With r2SCAN meta-GGA, we obtain for an O atom (bonded to 1 In, 1 Ga and 1 Zn; 3.41 Å from the defect) at interstitial H (charge -1; as H on metal; nearest metals Ga at 1.5 Å, In at 3.0 Å, Ga at 3.2 Å, Ga at 3.4 Å and Ga at 3.5 Å) in reduced-density amorphous InGaZnO4 (ρ = 4.75 g cm⁻³) (remark: such values missed their lab check; a learned potential made the glass; usually not the lowest form at this charge; the sign means little, as η is near 1) a ¹⁷O quadrupolar coupling constant C_Q of -3.77 MHz and an asymmetry parameter η of the electric field gradient tensor of 0.99.
With HSE06 on r2SCAN geometries, we obtain for an O atom (bonded to 1 In, 1 Ga and 2 Zn; 3.28 Å from the defect) at an O vacancy (charge 0; the missing O was bonded to 1 In and 3 Zn; nearest metals In at 1.5 Å, Zn at 1.5 Å, Zn at 2.4 Å, Zn at 2.9 Å and In at 3.5 Å) in amorphous In-Ga-Zn oxide (In:Ga:Zn = 5:1:6) (remark: such values missed their lab check; a learned potential made the glass; it may ionize in a larger cell) a ¹⁷O quadrupolar coupling constant C_Q of -3.27 MHz.
Calculations on an O atom (bonded to 4 In at 2.07 to 2.41 Å) in a-In–Ga–Zn–O with cation ratio In:Ga:Zn = 10:1:1 (defect-free, quenched sample 3) with r2SCAN meta-GGA (remark: such values missed their lab check; a learned potential made the glass) yield a ¹⁷O quadrupolar coupling constant C_Q of 3.73 MHz and an asymmetry parameter η of the electric field gradient tensor of 0.46.
Calculations on an O atom (bonded to 2 Ga and 1 Zn at 1.84 to 1.92 Å) in a-In–Ga–Zn–O with cation ratio In:Ga:Zn = 1:1:2 (defect-free, quenched sample 2) with r2SCAN with semicore states (remark: such values missed their lab check; a learned potential made the glass) yield a ¹⁷O quadrupolar coupling constant C_Q of 3.67 MHz.
Calculations on an O atom (neighbours Ga at 1.91 Å (which has 4 O), Ga at 1.95 Å (4 O), Zn at 2.01 Å (4 O), In at 2.29 Å (5 O); 2.62 Å from the defect) at an O vacancy (charge 0; the missing O was bonded to 2 In, 1 Ga and 1 Zn; nearest metals In at 1.4 Å, Ga at 1.6 Å, In at 2.5 Å, Zn at 2.6 Å and Ga at 3.7 Å) in a-In–Ga–Zn–O with cation ratio In:Ga:Zn = 1:3:2 with HSE06 on r2SCAN geometries (remark: such values missed their lab check; a learned potential made the glass) yield a ¹⁷O quadrupolar coupling constant C_Q of -1.67 MHz and an asymmetry parameter η of the electric field gradient tensor of 0.81.
With LAK on r2SCAN geometries, we obtain for an O atom (bonded to 1 In and 3 Zn; 3.64 Å from the defect) at an O vacancy (charge +2; the missing O was bonded to 1 Ga and 3 Zn; nearest metals Zn at 2.1 Å, Ga at 2.3 Å, Zn at 2.5 Å, Zn at 2.6 Å and Zn at 3.1 Å) in amorphous In-Ga-Zn oxide (In:Ga:Zn = 1:3:6) (remark: such values missed their lab check; a learned potential made the glass; includes a lasting rearrangement of the glass) a ¹⁷O quadrupolar coupling constant C_Q of -2.34 MHz.
With HSE06 on r2SCAN geometries, we obtain for an O atom (bonded to 1 Ga and 3 Zn; 3.18 Å from the defect) at an O vacancy (charge 0; the missing O was bonded to 4 Zn; nearest metals Zn at 1.4 Å, Zn at 1.9 Å, Zn at 1.9 Å, Ga at 3.3 Å and Zn at 3.5 Å) in amorphous Ga-Zn mixed oxide with a molar Ga-to-Zn ratio of 1:5 (remark: such values missed their lab check; a learned potential made the glass) a ¹⁷O quadrupolar coupling constant C_Q of -2.65 MHz.
With HSE06 on r2SCAN geometries, we obtain for an O atom (bonded to 3 Ga; to 4 Ga without the defect; 2.73 Å from the defect) at an O vacancy (charge +2; the missing O was bonded to 3 Ga and 1 Zn; nearest metals Ga at 2.1 Å, Ga at 2.3 Å, Ga at 2.8 Å, Zn at 2.9 Å and Ga at 3.1 Å) in amorphous Ga-Zn mixed oxide with a molar Ga-to-Zn ratio of 5:1 (remark: such values missed their lab check; a learned potential made the glass; includes a lasting rearrangement of the glass) a ¹⁷O quadrupolar coupling constant C_Q of 2.69 MHz.
With HSE06 on r2SCAN geometries, we obtain for an O atom (of a hydroxyl; neighbours In at 2.25 Å (which has 6 O), In at 2.25 Å (6 O), In at 2.45 Å (5 O); H at 0.987 Å; 0.99 Å from the defect) at an O vacancy holding two H (charge +2; as one H on metal and a hydroxyl; the missing O was bonded to 3 In; nearest metals In at 2.1 Å, In at 2.1 Å, In at 2.3 Å, In at 3.4 Å and In at 3.6 Å) in amorphous In-Zn mixed oxide with a molar In-to-Zn ratio of 5:1 (remark: such values missed their lab check; a learned potential made the glass; includes a lasting rearrangement of the glass) a ¹⁷O quadrupolar coupling constant C_Q of -5.67 MHz and an asymmetry parameter η of the electric field gradient tensor of 0.86.
Calculations on an O atom (bonded to 3 In and 1 Zn; 3.47 Å from the defect) at an O vacancy (charge +2; the missing O was bonded to 3 In and 1 Zn; nearest metals In at 2.4 Å, In at 2.4 Å, In at 2.5 Å, Zn at 2.5 Å and Zn at 3.2 Å) in amorphous In-Ga-Zn oxide (In:Ga:Zn = 4:1:1) with HSE06 on r2SCAN geometries (remark: such values missed their lab check; a learned potential made the glass) yield a ¹⁷O quadrupolar coupling constant C_Q of -1.70 MHz.
Calculations on an O atom (bonded to 3 Ga; 2.17 Å from the defect) at an O vacancy holding one H (charge +1; as H on metal; the missing O was bonded to 4 Ga; nearest metals Ga at 1.8 Å, Ga at 2.1 Å, Ga at 2.2 Å, Ga at 2.3 Å and Ga at 3.4 Å) in Ga2O3 (amorphous) with LAK on r2SCAN geometries (remark: such values missed their lab check; a learned potential made the glass) yield a ¹⁷O quadrupolar coupling constant C_Q of 4.86 MHz.
Calculations on an O atom (of a hydroxyl; neighbours In at 2.10 Å (which has 5 O), In at 2.24 Å (6 O); H at 0.982 Å; 0.98 Å from the defect) at interstitial H (charge -1; as a hydroxyl; nearest metals In at 2.5 Å, In at 2.5 Å, In at 2.8 Å, In at 3.0 Å and In at 3.1 Å) in amorphous In-Ga mixed oxide with a molar In-to-Ga ratio of 3:1 with r2SCAN meta-GGA (remark: such values missed their lab check; a learned potential made the glass; it may ionize in a larger cell; metals trap two of the electrons, and in HSE06 such forms are almost never as stable as charge +1; includes a lasting rearrangement of the glass; the sign means little, as η is near 1) yield a ¹⁷O quadrupolar coupling constant C_Q of -5.81 MHz and an asymmetry parameter η of the electric field gradient tensor of 0.94.